PBEsol gives rhombohedral elemental antimony (space group R3̄m) a direction-averaged ωp of 2.486 eV, an in-plane Drude plasma frequency of 2.704 eV, an unscreened plasma frequency along c of 1.979 eV, a (ρλ)_avg over directions of 72.75 10⁻¹⁶ Ω m² and a basal-plane ρλ of 67.09 10⁻¹⁶ Ω m².